Calculated properties

According to HSE06, Cu on Ge's site in rutile GeO2 (space group P42/mnm) (charge 0, spin 3/2, about Cs symmetry, nucleus: O with 2 Ge at 1.97 to 2.02 Å and 1 Cu at 1.98 Å, 1.98 Å from the atom with the most spin) has an isotropic part of the ¹⁷O hyperfine tensor of -33.3 MHz, a ¹⁷O anisotropic HFCC A_aniso (A∥ = A_iso + 2A_aniso) of -39.0 MHz, an eQV_zz/h at the ¹⁷O nucleus of -11.1 MHz, an asymmetry parameter η of 0.22, a net spin within the atom's Voronoi cell of 0.915 electrons and a net s-electron spin within the atom's projector augmented-wave sphere of 0.018 electrons.